Calculated properties

clean Si(001) 2×1, reaction AsH3(g) → AsH2* + H* (dissociative adsorption) at neighbouring atoms of two dimers in one row (bare Si and bare Si), 2.36 nm² cell by transition-state theory on r2SCAN+rVV10 (remark: this method missed its lab check on barriers; a state with two lone dangling bonds may have a lower, spin-polarized form) → log10 k (s⁻¹) for barrier crossing from the adsorbed state, 400 °C 11.0, log10 k (s⁻¹) for barrier crossing from the adsorbed state, 600 °C 11.4, log10 k (s⁻¹) for barrier crossing from the adsorbed state, 800 °C 11.6, log10 k (s⁻¹) for barrier crossing from the adsorbed state, 1000 °C 11.7